1. Zn at the Σ9 (114)[1-10] symmetric tilt grain boundary in bcc W, substituting for W, 1.17 solute atoms per nm²: DFT-r2SCAN shortest Zn–W interatomic distance 2.59 Å, Bader partial charge on the Zn solute -0.39 e, expansion normal to the boundary relative to the clean boundary -0.07 Å
2. diamond cubic Si, substitutional Ge neighboring substitutional Au, charge +1, spin 1, about Cs symmetry: PBEsol on HSE06 geometries (remark: the ground state is unsure) net spin magnetization summed over all Au sites 0.29 electrons, net spin magnetization summed over all Ge sites 0.04 electrons, net spin magnetization summed over all Si sites 1.67 electrons
3. sinoite (Si₂N₂O), Al-for-Si substitution neighboring an Al-for-Si substitution, charge +1, spin 3/2, about C1 symmetry, nucleus: Al with 1 O at 1.68 Å and 3 N at 1.80 to 1.90 Å, part of the defect, 1.86 Å from the atom with the most spin: DFT-HSE06 atomic spin population (Voronoi partitioning) 0.001 electrons, site-projected net spin of s character (PAW sphere) -0.005 electrons, p-orbital spin population in the atom's PAW sphere -0.010 electrons, d-orbital spin population in the atom's PAW sphere 0.005 electrons
4. antipolar orthorhombic (Pbca) ZrO2 with Ga on 3.12% of the cation sites and V on 3.12% of the cation sites, stress-free, one quasi-random Zr30GaVO64 cell: r2SCAN+rVV10 effective coordination number of O 3.4, average bond distance of O to its bonded neighbors 2.129 Å
5. bare Au(100) following chlorine adsorption, 3.0 × 10¹⁴ cm⁻² Cl added, reaction HCl(g) → Cl(surface) + 1/2 H2(g), 1.34 nm² cell: RPBE//r2SCAN+rVV10 (remark: r2SCAN+rVV10 missed its lab check) mean energy of reaction for building up this coverage from zero 0.06 eV
6. a single N adatom on bare TiC(100): transition-state theory on r2SCAN+rVV10 (remark: this method missed its lab check on barriers) k_hop per path along the easiest direction (T = 25 °C) 0.75 s⁻¹, k_hop per path along the easiest direction (T = 100 °C) 280 s⁻¹, k_hop per path along the easiest direction (T = 250 °C) 250000 s⁻¹, k_hop per path along the easiest direction (T = 400 °C) 1.1e+07 s⁻¹
7. hydrolytic cleavage of the silicon–germanium bond of the SiGe model compound SiH₂(GeH₃)-GeH₃ by H2O in an aqueous medium, 2 further explicit waters, in pure water, direct path with no adduct: ωB97M-V/C-PCM//B3LYP-D4 (remark: this method missed its lab check) Gibbs free energy of the reactant complex relative to the separated reactants at 25 °C 33.8 kJ mol⁻¹, relative free energy of the post-cleavage intermediate carrying a new group on its center (25 °C, sum of isolated reactants set to zero) 115.7 kJ mol⁻¹, ΔG_PC relative to isolated reactants (T = 25 °C) -29.7 kJ mol⁻¹
8. elementary step CHCCH(CH)O* + * → CHCHO* + CHC* on Ir(100): rev-vdW-DF2 C–C distance at the transition state (breaking bond) 2.01 Å, imaginary frequency of the transition state (magnitude, rigid slab) 435 cm^-1, net Bader charge on the adsorbate in the activated complex -0.87 e, zero-point energy correction to the forward activation energy -0.08 eV
9. clean AlAs(110), neutral Bi atom on As's site, 1.36 nm² cell: r2SCAN+rVV10 QTAIM charge of the Bi atom in the top atomic layer -1.38 e, net Bader charge on the Bi atom in the second atomic layer -1.77 e, Bader charge of Bi in the third atomic layer -1.79 e, Bader charge of Bi in layer 4 -1.80 e, Bader partial charge on bismuth in the 6th atomic layer -1.82 e
10. MgZnO₂ (magnesium zinc oxide) in Pmc2₁, orthorhombic, Cl in an interstitial position, an ordered alloy: r2SCAN with HSE06 band edges (remark: a lower state may be missing; a charge may not be stable; the guest may have taken a host atom's site; such peaks were too low in GaN) emission maximum assuming radiative hole capture by a center of charge -1 1.68 eV
11. amorphous In-Zn-O with In:Zn = 5:1, In atom (bonded to 5 O; 2.64 Å from the defect) at interstitial H (charge +1; as a hydroxyl; nearest metals In at 2.6 Å, In at 2.6 Å, In at 2.6 Å, In at 2.8 Å and Zn at 2.8 Å): DFT-r2SCAN (remark: not checked against measurements; a learned potential made the glass; includes a lasting rearrangement of the glass; without the cell's charged background, about 0.2 eV higher per unit of positive charge; with the core hole its sign may differ) initial-state ΔBE(In 1s) vs. the In mean in the defect-free film -0.06 eV, initial-state In 1s core-level shift (CLS) from the same atom's binding energy in the pristine structure 0.09 eV
12. amorphous Ti60B15N25, melt-quenched, atoms at rest: PBEsol + Kubo-Greenwood (remark: the same calculation in r2SCAN missed its lab check on glasses; some light atoms bonded to each other; a learned potential made the glass) electrical resistivity in the T → 0 limit 216 μΩ-cm
13. the aqueous cleavage of the Si-Si bond of Si(SiH3)F2-SiH3 (a cluster model of silicon) by OH⁻, 1 further explicit water, etchant at 1 mol/L, an alternative to the lowest path found, associative path: ωB97M-V/SMD//B3LYP-D4 (remark: this method missed its lab check; rough, as a constrained structure stands in for a saddle; with so few waters the barrier may be far off) activation free energy at 25 °C (largest rise from the reactants or any earlier minimum) 42.5 kJ mol⁻¹
14. −1.5% in-plane-strained GaAs(110) with no spectator adsorbates, reaction CH3* + H* → CH4(g) (recombinative desorption) at two bonded surface atoms (Ga-CH3 and As-H), 1.31 nm² cell: transition-state theory on r2SCAN+rVV10 (remark: this method missed its lab check on barriers; a higher saddle may lie on the way) base-10 logarithm of the barrier-crossing rate constant in s⁻¹ at 400 °C 2.0, base-10 logarithm of the barrier-crossing rate constant in s⁻¹ at 550 °C 4.0, base-10 logarithm of the barrier-crossing rate constant in s⁻¹ at 700 °C 5.4
15. C diffusion along the Σ11 (113)[1-10] symmetric tilt grain boundary in bcc Mo: RPBE (remark: the same calculation in r2SCAN missed its lab check) substitutional C energy relative to the most stable C site there 1.85 eV, energy difference between interstitial C and the most stable state of C there 0.00 eV
16. amorphous SiO2 with 2.1 OSiMe3 and 2.1 OH per nm², surface C atom (bonded to 3 H, and to C of the adsorbate; 1.0 Å below the adsorbate-free surface's top heavy atom) beside reacted tBuCOOH (turned into C6H13O2 (with CH3 from the slab, on Si)), coverage 0.69 per nm²: r2SCAN on r2SCAN+rVV10 geometries (remark: one small patch, and a learned potential made the glass; the surface is metastable, as it has a lower form; other products may be lower) ground-state QTAIM charge of C 0.01 e, Bader atomic charge q(C) in the core-hole final state, hole charge counted -1.12 e
17. EtSH adsorbed on amorphous Ta2O5 with 4.7 OH per nm², coverage 0.79 per nm², intact: HSE06-D3//r2SCAN+rVV10 (remark: not checked against measurements; one small patch, and a learned potential made the glass; the surface is metastable, as it has a lower form) adsorption energy (negative if bound) -1.03 eV
18. aqueous conversion of [RuO(C3H2O4)(H2O)3] (octahedral, triplet, ligand bound by 2 carboxyl O) to [Ru(C3H2O4)(OH)2(H2O)2] (octahedral, singlet, ligand bound by 2 carboxyl O), balanced by liquid water; ligand, in any protonation state: malonate: r2SCAN-D4/SMD//B3LYP-D4 with no outer waters (remark: not checked against measurements) standard-state Gibbs free energy change (25 °C) 23.8 kJ mol⁻¹
19. amorphous In-Ga-O with In:Ga = 2:1, 108 O atoms, defect-free, quenched sample 6: DFT-r2SCAN (remark: such values missed their lab check; a learned potential made the glass) mean abs(C_Q) of O-17 over all sites 3.79 MHz, mean absolute ¹⁷O C_Q of the 58 OM3 sites (M = metal) 4.87 MHz, mean absolute ¹⁷O C_Q of the 50 OM4 sites (M = metal) 2.55 MHz
20. wurtzite-type AlN with zinc substituted on 8.33% and titanium on 8.33% of the cation sites, (0001) film at +2% biaxial strain, one quasi-random Al40Zn4Ti4N48 cell, uniform polarization reversal through the layered hexagonal structure: r2SCAN+rVV10 V/N_cation at the transition state 19.32 Å3, c/a at the transition state 1.361, theoretical electronic band gap (at the transition state) 1.45 eV
21. pristine copper (111) substrate, N atom (bonded to 2 H and C, and to Cu of the surface) of intact adsorbed (3-aminopropyl)triethoxysilane, coverage 0.67 per nm²: PBEsol ΔSCF on r2SCAN+rVV10 geometries (remark: its lab check passed, but had no case like this) N 1s binding energy (referenced to the Fermi level, calibrated to one measured line) 399.70 eV
22. Nb6 cluster adsorbed on monolayer WS₂, unreacted with the surface: rev-vdW-DF2 (remark: the same calculation in r2SCAN+rVV10 missed its lab check) heaped or upright minus flat-lying energy difference -2.57 eV
23. monoclinic ZrO₂ in P2₁/c, monoclinic, Ag-for-Zr substitution, charge -2, spin 1/2, about C1 symmetry, nucleus: Zr with 7 O at 1.97 to 2.28 Å, 3.84 Å from the atom with the most spin: DFT-HSE06 (remark: hardly checked against measurements for such a metal; the isotropic part is numerically unsure by about 3 MHz; the isotropic part lacks core polarization) ⁹¹Zr hyperfine interaction tensor eigenvalue closest to zero -3.56 MHz, zirconium-91 principal hyperfine coupling (intermediate in magnitude) -3.92 MHz, largest-magnitude principal value of the ⁹¹Zr hyperfine tensor -7.40 MHz
24. substitutional Zn on the Ni site at the Σ3 (111)[11̄0] symmetric tilt grain boundary of CsCl-type NiAl, substituting for Ni 2.6 Å from the boundary plane, one solute atom per 0.57 nm²: DFT-r2SCAN (remark: not checked against measurements) solute segregation energy, referenced to a substitutional site in bulk NiAl (negative values favour segregation) -0.16 eV